First-principles data

compound & symmetry & case & method & remark & result \\
\hline
NbS$_{2}$H & R3m, #160 & nanosheet, 4 layers & HSE06+D3 & - & separation of the outermost nuclei along the surface normal 22.30 Å; average interlayer distance d 6.353 Å \\
InZr$_{2}$N(001) slab & Cmcm, #63 & 9.2 Å film & PBEsol & - & calculated bandgap energy 0.00 eV \\
Cu$_{2}$MgSiSe$_{4}$(100) slab & I-42m, #121 & 5.7 Å film & HSE06 & doubtful: the cells may differ in a second way, such as a distortion that only some of them made, so their differences needn't come from the stated change & calculated bandgap energy 3.45 eV \\
Ti$_{2}$C(100) slab & Pnma, #62 & 19.8 Å film & LDA & - & E$_{vac}$ − E$_{F}$ 2.70 eV \\
Sn$_{3}$HfS$_{4}$Se$_{4}$ & P3m1, #156 & neutral Hf-on-Sn antisite ($\mathrm{Hf_{Sn}}$) (site 1 of 3), 36-atom cell & HSE06+D3(BJ) & - & calculated largest spacing between adjacent energy levels near the Fermi level 1.169 eV; calculated energy gap between occupied and unoccupied states 1.169 eV \\
SrMgAu2Ga2 & P-3m1 & (10-10) surface, 11.6 Å film & HSE06 & - & calculated bandgap energy 0.00 eV \\
CaCuBi & P-62m & (10-10) surface, 6.2 Å film & r2SCAN & - & average nearest-neighbour interatomic distance 2.792 Å; vertical distance between the film's topmost and bottommost nuclei 5.281 Å; minimum atomic pair distance r$_{min}$ 2.393 Å \\
VNbB & I4/mmm, #139 & - & HSE06 & - & average DOS within approximately ±0.2 eV of the Fermi level 0.358 states/eV per atom \\